Crystal	System	Theory	Remark	Surface formation energy (mean of both faces, relative to the crystal and free HF and H2O at 0 K) [J/m^2]	Formation energy relative to bulk monoclinic P21/c and gas-phase HF and H2O at 0 K [meV per cation]	Relative energy (vs. this slab's lowest-energy structure found) [meV per cation]	Size of the vacuum-level shift from one face to the other [eV]
slab model of the tetragonal Hf0.5Zr0.5O2 (101) surface (P42/nmc, free-standing, 3 cation layers)	hkl for a 3.6 × 3.6 × 5.2 Å cell, Hf/Zr planes alternating, 4 × (O → 2 F) per face per 45 Å²	r2SCAN+rVV10	not checked against measurements; it may have no barrier to the lower form; only metastable	-0.70	-235.6	178	0.05